Computed values

## MgPd2Y (110) (space group #123), film 7.1 angstroms in thickness
HSE06 results
calculated VBM–CBM gap: 0.00 eV

## RbCuCl3 (space group C2/c), neutral H interstitial, 40-atom cell
HSE06 results
calculated largest energy gap near the Fermi level: 2.832 eV
calculated energy gap between occupied and unoccupied states: 0.327 eV
total magnetization of the cell: 7 μB
highest spin moment of any atom: 0.651 μB

## AuCMn2 (11-20) (space group #166), film 8.6 angstroms in thickness
BEEF-vdW results
density of states N(E) averaged over approximately EF ± 0.2 eV: 0.609 states/eV per atom
spin polarisation of the electronic states near the Fermi level: -27.62 %
highest spin moment of any atom: 2.942 μB

## AgW7 (100) (space group #65), film 6.3 angstroms in thickness
r²SCAN results
avg. NN distance rNN: 2.549 Å
slab thickness between the outermost nuclei: 5.133 Å
minimum interatomic distance: 2.473 Å

## As2MoSc6 (space group #189)
GGA-PBEsol results
single-crystal elastic constant C33: 115.6 GPa
single-crystal elastic constant C44: 64.05 GPa
ν (Hill average): 0.268
longitudinal wave speed cL in a polycrystal: 5.564 km s⁻¹
transverse elastic wave velocity in the polycrystal: 3.133 km s⁻¹
Debye characteristic temperature from elastic data: 382.6 K

## BiAlO3 (space group Pnma), (100) surface, 8.1 Å film
HSE06 results
electron affinity (EA): 2.60 eV

## Ca2Ga2O5 (space group #46), carbon at the oxygen position (4-fold site), on 1 of 20 sublattice sites
optPBE-vdW results
total magnetization of the cell: 2 μB
highest spin moment of any atom: 0.778 μB

## IrNi4Sc5 (space group #123)
vdW-DF3-opt2 results
density of states N(E) averaged over approximately EF ± 0.2 eV: 0.614 states/eV per atom

## SnGeO4 (space group Pmmm), (100) surface, 7.6 Å film
BEEF-vdW results
remark: doubtful: it includes the strain energy of another functional's geometry
specific surface energy: 1.58 J m⁻²

## AgAuMg2 (space group #225), cadmium at the magnesium position, on 1 of 16 sublattice sites
r2SCAN+SOC results
density of states N(E) averaged over approximately EF ± 0.4 eV: 0.265 states/eV per atom

## Au6GeIn2Sn7Sr4 (space group #121)
HSE06 results
calculated VBM–CBM gap: 0.00 eV

## B2 RuV (110) (space group #221), film 10.5 angstroms in thickness
rVV10 results
work function: 4.88 eV

## ordered Ga0.6Al0.4Sb (space group #5), boron at the aluminum position, on 1 of 8 sublattice sites
B1WC results
calculated largest energy gap near the Fermi level: 1.495 eV
calculated energy gap between occupied and unoccupied states: 1.495 eV
measured: Ga0.6Al0.4Sb (alloy, F-43m): band gap 1.16 eV (300 K, cast ingot, p-type 8.6e17 to 2.8e18 cm-3, optical)

## theta-CuGa2 (space group #123)
r2SCAN+D3(BJ) results
remark: doubtful: it includes the strain energy of another functional's geometry
formation energy per atom: -0.08 eV atom⁻¹

## Hf3Mg3Zr (0001) (space group #176), film 12.3 angstroms in thickness
HSE06 results
calculated VBM–CBM gap: 0.00 eV

## Mn2MoSi (space group #12)
BEEF-vdW results
density of states N(E) averaged over approximately EF ± 0.4 eV: 0.640 states/eV per atom

## CaLa2Zn3 (space group #123), neutral zinc monovacancy (next to 8 La), 24 atoms per supercell
HSE06 results
density of states N(E) averaged over approximately EF ± 0.4 eV: 0.711 states/eV per atom

## δ-Al3Ni2 (space group P-3m1), Fe substituting for Al (11-fold site), 1 in 18
PBEsol+SOC results
density of states N(E) averaged over approximately EF ± 0.4 eV: 0.378 states/eV per atom
total magnetization of the cell: 3.27 μB
highest spin moment of any atom: 2.773 μB
max. abs. orbital moment on a single atom: 0.098 μB

## GaMg2Ru (10-10) (space group #194), film 3.7 angstroms in thickness
HSE06 results
density of states N(E) averaged over approximately EF ± 0.2 eV: 0.283 states/eV per atom

## RuVW, film with its surfaces parallel to the (100) planes, thickness t ≈ 8 Å
rev-vdW-DF2 results
work function: 4.27 eV

## MoGaO3 (space group C2/c), (001) surface, 7.8 Å film
GGA-PBEsol results
remark: not the ground state
magnetization M: 0.19 μB per atom

## Y3CoAl3Sn2 (space group P-62m)
rMS-RPBEl results
density of states N(E) averaged over approximately EF ± 0.2 eV: 0.321 states/eV per atom

## MgPb2S2Se (11-20) (space group #156), film 10.1 angstroms in thickness
HSE06 results
calculated VBM–CBM gap: 1.48 eV

## AuCuRhZn (space group #216)
TASK results
density of states N(E) averaged over approximately EF ± 0.4 eV: 0.257 states/eV per atom

## HfO8Ti2W (space group #115), nitrogen at the oxygen position (next to 1 Ti and 2 W), 6.25% N doping
r²SCAN results
remark: doubtful: the cells may differ in a second way, such as a distortion that only some of them made, so their differences needn't come from the stated change
lattice parameter c: 9.609 Å
mean dopant-site bond length (CN = 3): 1.938 Å
volume change per atom: 2.765 %

## Cl2CoO2Sr2 (space group #139), iron at the cobalt position, on 1 of 5 sublattice sites
BEEF-vdW results
density of states N(E) averaged over approximately EF ± 0.4 eV: 0.312 states/eV per atom
spin polarisation of the electronic states near the Fermi level: -73.52 %
total magnetization of the cell: 13.36 μB
highest spin moment of any atom: 3.357 μB

## β-tellurium monoiodide, neutral tellurium monovacancy (3-fold site), 24 atoms per supercell
DD-r2SCANH results
calculated largest energy gap near the Fermi level: 1.234 eV
calculated energy gap between occupied and unoccupied states: 1.234 eV
measured: undoped TeI (β, C2/m): band gap 0.78 eV (single crystal, thermal gap from conductivity, electrical conductivity vs temperature)

## AgFe2Pd6, film with its surfaces parallel to the (001) planes, thickness t ≈ 8 Å (ordered-cell indices), Ni substitution at the outermost Fe sites
rev-vdW-DF2 results
magnetization M: 0.40 μB per atom

## Pb4Se5Sn (100) (space group #12), film 12.4 angstroms in thickness
GGA-PBEsol results
specific surface energy: 0.43 J m⁻²

## Mg2Pd9Ti (space group #123), neutral antisite titanium on the palladium sublattice (site 1 of 4), 48-atom cell, chemical potentials of the pure elements
HSE06 results
remark: doubtful: it includes the strain energy of another functional's geometry
E_form: -1.15 eV

## FeLa2O4 (space group #139)
PET-OMat-S (machine-learned potential) results
average volume per atom: 13.9 A^3/atom

## HfAuCuZn (space group F-43m), (110) surface, 8.9 Å film
GGA-PBEsol results
work function: 4.47 eV